Computed values

We ran HSE06 (partly with r2SCAN force constants) + T-matrix and Boltzmann transport on Fe on Si's site in 4H-SiC (P63mc) (4H polytype, hexagonal (h) Si site, charge +2, 2 unpaired electrons, no free-carrier scattering, 1e20 defects/cm³, averaged over directions) (remark: the same calculation in r2SCAN missed its lab check on dopants that give free carriers; the defect's scattering is probably a little low; leaves out scattering by the defect's spin or reorientation; from a small supercell, whose images affect the defect strongly) and found that its relative decrease in lattice thermal conductivity κ_L at 300 K is 52 % and its additional thermal resistivity at 300 K is 2.3 m K/kW.